{"formula": "Al(EtCp)I adsorbed on Al/Ir-terminated IrAl(110)", "xc": "rev-vdW-DF2", "remark": "some starts fell apart, so it may be short-lived", "net charge of the adsorbed species by Bader analysis [e]": 0.27, "adsorption-induced work function shift Δφ for a surface area of 1.02 nm² per adsorbate [eV]": -0.53, "top harmonic vibrational frequency of the adsorbed species [cm^-1]": 3064}
{"formula": "Ti3AlC(001)–amorphous HfO2–Ti3AlC(001) junction", "case": "Al atom (bonded to 7 Ti at 2.64 to 2.84 Å, 1 Al at 2.83 Å and 1 Hf at 3.12 Å; bonded to the added Al; in the electrode's outer plane) at Al on Ti's site (in the electrode's outer plane) in a stack", "xc": "PBEsol ΔSCF on r2SCAN geometries", "remark": "atoms' shifts narrowly missed their lab check; one small model of the interface; the stack's own moments are left out; the frozen core made Al's shifts 12% off in test molecules", "Al 2p BE shift vs. the mean BE inside the defect-free electrode [eV]": -0.41, "ΔE_init(Al 2p) relative to the mean binding energy inside the electrode of the defect-free cell [eV]": -0.32, "core-hole relaxation part of the Al 2p chemical shift with respect to the average line inside the electrode in the pristine structure [eV]": -0.09}
{"formula": "cubic ZnSe (zinc selenide)", "sg": "F-43m, cubic", "case": "three-layer (111) twin lamella, both interfaces combined", "xc": "LDA on r2SCAN geometries", "remark": "not checked against measurements", "planar fault energy [mJ/m²]": 22.0}
{"formula": "stack of α-In2Se3 (fourfold side up), α-In2Se3 (fourfold side down) and α-In2Se3 (fourfold side down) (bottom to top) in AcBbA BaAcB AbBcA stacking", "case": "stacking written from the bottom layer up, anion sites capitalized", "xc": "LDA", "remark": "not checked against measurements; rough, as the gap is nearly or fully closed", "VBM relative to the vacuum level above [eV]": -6.486, "conduction band minimum relative to the top vacuum level [eV]": -6.564}
{"formula": "rutile titanium dioxide", "case": "titanium-site copper (Cu_Ti), charge +2, spin 5/2, about C1 symmetry, nucleus: O with 1 Cu at 1.97 Å and 2 Ti at 2.13 to 2.16 Å, 1.97 Å from the atom with the most spin, mean of 3 alike", "xc": "DD-PBE0 on HSE06 geometries", "remark": "a lower, rearranged state exists", "isotropic hyperfine parameter a for ¹⁷O [MHz]": -16.0, "¹⁷O anisotropic hfi parameter (A∥ − a)/2 [MHz]": -22.1, "C_Q(¹⁷O) [MHz]": -11.9, "Voronoi spin population of the atom [electrons]": 0.973}
{"formula": "freestanding ZrO2 membrane with (011) faces and 8 cation layers, derived from the monoclinic P21/c polymorph", "case": "3 O replaced by 2 F apiece on each surface per 38 Å² cell", "xc": "PBEsol on r2SCAN+rVV10 geometries", "remark": "not checked against measurements", "surface energy per unit area (mean of both faces, relative to the crystal and free HF and H2O at 0 K) [J m⁻²]": -0.73, "E_rel w.r.t. bulk monoclinic P21/c, HF(g) and H2O(g) at 0 K [meV per cation]": -217.2, "reaction energy relative to the bare film per O replaced by 2 F, consuming HF and releasing H2O (negative if favorable) [eV]": -1.755, "absolute value of the vacuum-level discontinuity across the film [eV]": 0.00}
{"formula": "5-layer stack of WSe2 in AbA BcB AbA BcB CbC stacking", "case": "stacking written from the bottom layer up, anion sites capitalized", "xc": "rev-vdW-DF2 with spin-orbit coupling", "remark": "not checked against measurements", "ΔV (electrostatic potential averaged over atomic sites, layer 2 − layer 1, counted from the bottom) [mV]": -40.2, "ΔV (electrostatic potential averaged over atomic sites, layer 3 − layer 2, counted from the bottom) [mV]": 49.1, "ΔV (electrostatic potential averaged over atomic sites, layer 4 − layer 3, counted from the bottom) [mV]": -50.7, "ΔV (electrostatic potential averaged over atomic sites, layer 5 − layer 4, counted from the bottom) [mV]": -10.7}
{"formula": "monoclinic hafnium oxide", "case": "lithium–nitrogen complex (Li_i–N_O), energetically preferred configuration in each charge state", "xc": "HSE06", "remark": "the pair may not be bound; not checked against measurements", "trace of the relaxation volume tensor for q = +2, E_F at the VBM [Å3]": 6.0, "relaxation volume in charge state +2 with the Fermi level at the conduction band minimum [Å3]": 6.1, "change in formation energy per unit tensile biaxial strain in the (001) plane for charge state +2 with the Fermi level at the valence band maximum [meV/%]": -50, "first derivative of the defect formation energy with respect to tensile strain, [100] uniaxial stress, q = +2, Fermi level pinned at the top of the valence band [meV/%]": 10}
{"formula": "diamond cubic Si", "sg": "Fd-3m", "case": "W on Si's site, charge 0, spin 1, about Td symmetry, nucleus: Si with 4 Si at 2.36 Å, 4.53 Å from the atom with the most spin, mean of 12 alike", "xc": "r2SCAN on HSE06 geometries", "Voronoi spin population of the atom [electrons]": 0.002}
{"formula": "a-InGaZnO4 model prepared by cooling at 270 K/ps", "case": "O atom (bonded to 2 In and 1 Ga at 1.92 to 2.21 Å), quenched sample no. 4, free of defects", "xc": "HSE06 on r2SCAN geometries", "remark": "such values missed their lab check; a learned potential made the glass; the sign means little, as η is near 1", "C_Q (e²qQ/h) of ¹⁷O [MHz]": 5.34}
{"formula": "amorphous Al2O3 with 7.2 OH/nm²", "case": "reaction MoF6 → MoF5* + F* at a full inhibitor layer of bis(dimethylamino)dimethylsilane (bound by SiMe2(NMe2)2 + H* → SiC4H12N* + C2H7N; 1.8 per nm²), simulation cell cross-section 1.11 nm²", "xc": "HSE06-D3(BJ)//r2SCAN+rVV10", "remark": "not checked against measurements; from a constrained structure, not a true saddle; its electronic state is in doubt; one patch of a glass that a learned potential made; other bonds change too; the slab has a lower form; the top may be a constrained point on the way into the layer", "transition-state level, with the zero of energy at the separated reactants [eV]": -0.15, "ΔE_TS, inhibited minus uninhibited surface, each at its best site [eV]": 1.72}
{"formula": "cubic Pt (platinum)", "sg": "Fm-3m, cubic", "case": "Co substituting for Pt at an intrinsic stacking fault (ISF) on (111)", "xc": "r²SCAN", "remark": "this method missed its lab check; this method probably overstates the magnetism", "Δγ per 1% of sites (dilute random solution estimate) [mJ/m²]": 1.8}